| Compound | System | Theory | Remark | Total spin population on the Ge atoms [electrons] | Total spin population on the O atoms [electrons] | Total spin population on the Y atoms [electrons] |
|---|---|---|---|---|---|---|
| α-quartz GeO$_{2}$ | (Y$_{\mathrm{Ge}}$–Vac$_{\mathrm{O}}$) defect complex, charge state 0, total spin 1/2, approximate point group C1 | DD-PBE0 on HSE06 geometries | this charge is never the stable one | 0.55 | 0.45 | 0.00 |